Simulation summary

Within HSE06, GaNF (space group #12) is found to have a calculated energy gap of 3.8 eV.
La2RhPt3Si4 (space group #115) was studied in r2SCAN, where its unit-cell edge length a equals 4.249 angstrom, its lattice constant c equals 9.992 angstrom, its calculated density equals 9.924 g/cc and its mean distance to the closest neighbouring atom equals 2.618 angstrom.
Within SevenNet-l3i5 (machine-learned potential), Sr2Pd4As3 (space group #119) is found to have a volume of 21 Å³/atom.
Cs3RbRhO4 (space group #8) (strained +5.4% in shear between [010] and [100]) was studied in PBEsol+SOC, where its highest spin magnetic moment among all atomic sites equals 1.518 μ_B and its maximum absolute m_orb over all atomic sites equals 0.091 μ_B.
Within GW (G₀W₀@HSE06), LiLa2AuO2Te2 (space group #115) is found to have a calculated energy gap of 2.5 eV.
Within PBEsol, Ni2W2Si3Ge (space group #99) (strained +4.5% in shear between [100] and [001]) is found to have a calculated energy gap of 0.0 eV.
Mn3FePt4 (space group #123) was studied in PET-OMat-S (machine-learned potential) (remark: not the ground state; without LO-TO splitting), where its highest-frequency Γ mode without LO–TO splitting equals 248 cm-1.
Within HSE06, Au3Li7 (space group #12) is found to have a ΔEf of -0.4 eV atom⁻¹.
Sc4ZrCd5 (space group #123) was studied in PET-OMAD-S (machine-learned potential), where its G_VRH equals 28.54 GPa, its polycrystalline Young's modulus (Hill) equals 75.93 GPa, its C11 equals 87.51 GPa, its C12 equals 66.70 GPa, its C13 equals 69.11 GPa and its C33 equals 87.19 GPa.
Within PET-OMat-S (machine-learned potential), Ta2MoAl8Ni (space group #156) is found to have a C44 of 57.54 GPa, a polycrystalline Poisson's ratio ν (Hill average) of 0.269, a polycrystalline longitudinal sound velocity of 5.886 km/s, a transverse wave speed cT in a polycrystalline solid of 3.309 km/s and an elastic Debye temperature θD of 442.9 K.
Ca3Ga3Si2SbO14 (space group #150) was studied in HSE06, where its volume equals 12 Å³/atom.
Within r2SCAN, cubic niobium carbide (biaxially strained by -0.8% in the (110) plane) is found to have an average DOS within approximately ±0.2 eV of the Fermi level of 0.348 states/eV per atom, an average band velocity magnitude at EF of 8.474 10⁵ m/s, an energy difference ΔE with respect to the unstrained lattice of 2.860 meV/atom and an average in-plane normal stress (+ tensile, − compressive) of -5.294 GPa.
Within PBEsol, CoIr2Si4 (space group C2/m) is found to have a volume of 14 Å³/atom.
copper zinc germanium sulfide (space group #31) (external pressure of 12 GPa) was studied in PBEsol, where its volume equals 16 Å³/atom.
InGa3Te2Se2 (space group #8) (-2% uniaxial strain parallel to [010]) was studied in rev-vdW-DF2, where its energy difference ΔE with respect to the unstrained lattice equals 2.347 meV/atom and its uniaxial stress (+ tensile, − compressive) equals -1.278 GPa.
CuAl6 (space group #139) (biaxially strained by -2.25% in the (001) plane) was studied in r2SCAN, where its strain along the (001) plane normal equals 2.431 %.
MgZn6S7 (space group #160) was studied in PET-OMat-S (machine-learned potential), where its ΔEf equals -0.9 eV atom⁻¹.
SrCuMnGe2 (space group I-4m2) was studied in LDA, where its C13 equals 62.65 GPa, its C33 equals 122.1 GPa, its C44 equals 60.04 GPa, its highest spin magnetic moment among all atomic sites equals 2.715 μ_B, its magneto-crystalline anisotropy energy per atom (positive values indicate an easy axis) equals -0.019 meV/atom and its Ku equals -0.176 MJ/m³.
Within PBEsol, Sr8Sn3GeP8 (space group P1) is found to have a volume of 27 Å³/atom.
Mg2Rh2Ga3 (space group #12) was studied in PBEsol, where its ΔEf equals -0.5 eV atom⁻¹.
Within MACE-MPA-0 (machine-learned potential), HfTi2NiSi4 (space group #6) (remark: without LO-TO splitting) is found to have a highest-frequency Γ mode without LO–TO splitting of 401 cm-1.
Within GFN1-xTB (tight binding), fcc rhodium (uniaxial strain ∥ [110]: +2%, transverse dimensions constant) is found to have an energy difference ΔE with respect to the unstrained lattice of 6.198 meV/atom and a uniaxial stress (+ tensile, − compressive) of 5.296 GPa.
Within r2SCAN, HfMn2As2 (space group I4/mmm) (+1% biaxial strain in the (110) plane) is found to have a volume of 15 Å³/atom.
Ba2RuMgN (space group #123) was studied in r2SCAN+SOC, where its average DOS within approximately ±0.2 eV of the Fermi level equals 0.558 states/eV per atom.
Within DD-r2SCANH, C4H7BrINTe2 (space group Cc) (at 9 GPa) is found to have a calculated lowest direct bandgap of 2.458 eV.
Within r2SCAN, In2Al4As3Bi3 (space group #156) is found to have a volume of 29 Å³/atom.
Ti3MoSi2 (space group #42) was studied in PET-MAD-S 1.6 (machine-learned potential) (remark: without LO-TO splitting), where its highest-frequency Γ mode without LO–TO splitting equals 422 cm-1.
Within PBEsol, Pb6GeSi5 (space group #156) is found to have a ΔEf of 0.4 eV atom⁻¹.
YPt2Ge2 (space group #129) was studied in LDA+SOC, where its average DOS within approximately ±0.2 eV of the Fermi level equals 0.542 states/eV per atom.
Within GFN1-xTB (tight binding), Si7Ge2Sn5 (space group R3m) is found to have a volume of 26 Å³/atom.
cubic strontium stannate (space group #221) (under biaxial strain of +3% in the (111) plane, other dimensions fixed) was studied in HSE03 (remark: doubtful), where its reciprocal of the direction-averaged inverse hole effective mass equals 1.163 m₀.
AuLi8 (space group #139) was studied in PBEsol, where its volume equals 18 Å³/atom.